Calculated properties

According to HSE06 ΔSCF on r2SCAN+rVV10 geometries, a C atom (in C2H5Cl3Ta; bonded to 2 H, C and Ta) of the adsorbed product of the step O-TaCl4* + BEt3 → O-TaEtCl3* + BEt2Cl (earlier: TaCl5 binds at O-H and loses Cl as HCl) on α-cristobalite SiO2(101) with 4.9 single silanols per nm² (coverage 0.61 per nm²) (remark: not checked against measurements; the product may have lower forms) has a core-level C 1s binding-energy shift (relative to C bonded to 3 H and C in gaseous BEt3) of -0.54 eV.